Simulation summary

DFT-r2SCAN run on Sr6Bi3IBr2 (C2/m), +4.5% biaxial strain in the (001) plane, other dimensions held finished: energy relative to the unstrained cell = 28.09 meV/atom, mean in-plane stress, positive in tension = 2.335 GPa